Computed values

* NaGaGeO4 (Pna21): r²SCAN energy gain upon hole self-trapping 0.97 eV, separation between the STH level and the top of the valence band 2.36 eV
* LiYO2 (lithium yttrium oxide) (Pnma): r²SCAN energy gain upon hole self-trapping 0.53 eV, separation between the STH level and the top of the valence band 1.64 eV
* phosphorus(V) oxide (P2O5) (P321): r²SCAN energy gain upon hole self-trapping 1.06 eV, separation between the STH level and the top of the valence band 2.70 eV
* monoclinic zinc tungstate: r²SCAN energy gain upon hole self-trapping 0.41 eV, separation between the STH level and the top of the valence band 1.49 eV
* HfGeO4 (I41/a): r²SCAN energy gain upon hole self-trapping 0.50 eV, separation between the STH level and the top of the valence band 1.61 eV
* Ga(NH2)F2 (Cc): r²SCAN energy gain upon hole self-trapping 1.66 eV, separation between the STH level and the top of the valence band 4.47 eV
* CsGa3F8 (cesium gallium fluoride) (P4/nmm): r²SCAN+rVV10 energy gain upon hole self-trapping 1.59 eV, separation between the STH level and the top of the valence band 3.05 eV
* Cs2(SH)(SeH) (Pm): r²SCAN+rVV10 energy gain upon hole self-trapping 0.76 eV, separation between the STH level and the top of the valence band 2.35 eV
* Cs2WO(O2)F4 (Cmc21): r²SCAN+rVV10 energy gain upon hole self-trapping 1.45 eV, separation between the STH level and the top of the valence band 2.99 eV
* sodium germanate (Na2GeO3) (Cmc21): r²SCAN energy gain upon hole self-trapping 0.82 eV, separation between the STH level and the top of the valence band 2.00 eV
* Ta3SbO9 (Pnma): r²SCAN energy gain upon hole self-trapping 0.51 eV, separation between the STH level and the top of the valence band 1.51 eV
* ZnBe4S5 (Cmc21): r²SCAN (remark: no self-trapped carrier was found) energy gain upon hole self-trapping 0.00 eV
* Ba4Sr3IClF12 (P-6): r²SCAN energy gain upon hole self-trapping 0.57 eV, separation between the STH level and the top of the valence band 1.67 eV, hole polaron hopping barrier 0.08 eV
* SnP2O6F2 (P-3): r²SCAN+rVV10 energy gain upon hole self-trapping 0.95 eV, separation between the STH level and the top of the valence band 2.57 eV, O-site self-trapped hole (STH) level above the valence band edge 2.57 eV
* LSAO (SrLaAlO4) (Cmcm): r²SCAN energy gain upon hole self-trapping 0.41 eV, separation between the STH level and the top of the valence band 1.53 eV
* Be8BCl3F16 (Pmm2): r²SCAN+rVV10 energy gain upon hole self-trapping 0.55 eV, separation between the STH level and the top of the valence band 1.55 eV
* bismuth metasilicate (Bi2SiO5) (Cmc21): r²SCAN+rVV10 energy gain upon hole self-trapping 0.29 eV, separation between the STH level and the top of the valence band 1.26 eV
* Ba5V3O12F (P63/m): r²SCAN energy gain upon hole self-trapping 0.60 eV, separation between the STH level and the top of the valence band 1.46 eV
* double perovskite strontium aluminum niobate: r²SCAN energy gain upon hole self-trapping 0.22 eV, separation between the STH level and the top of the valence band 1.02 eV
* Be5O4Te (P-421m): r²SCAN+rVV10 (remark: no self-trapped carrier was found) energy gain upon hole self-trapping 0.00 eV
* BaZn3(NH2)3ClF4 (P1): r²SCAN energy gain upon hole self-trapping 1.50 eV, separation between the STH level and the top of the valence band 3.01 eV
* CuSO3F (Pbca): r²SCAN+rVV10 energy gain upon hole self-trapping 0.63 eV, separation between the STH level and the top of the valence band 1.23 eV
* Zn2(NH2)F3 (Cmcm): r²SCAN+rVV10 energy gain upon hole self-trapping 0.94 eV, separation between the STH level and the top of the valence band 2.24 eV
* Mg3Si2S6 (P-31c): r²SCAN energy gain upon hole self-trapping 0.26 eV, separation between the STH level and the top of the valence band 0.87 eV